KCaSb (space group P4/nmm); PET-OMat-S (machine-learned potential); polycrystalline shear modulus in the Voigt-Reuss-Hill approximation 9.82 GPa; Young's modulus E in the Hill approximation 25.11 GPa; single-crystal elastic constant C11 38.11 GPa; single-crystal elastic constant C12 4.83 GPa; single-crystal elastic constant C13 13.25 GPa; single-crystal elastic constant C33 30.71 GPa